Computed values

Cd3HgSb4As2P2 [Cm]
functional: r2SCAN
average distance from As to its 6 nearest neighbors: 2.838 Å
average distance from P to its 6 nearest neighbors: 2.778 Å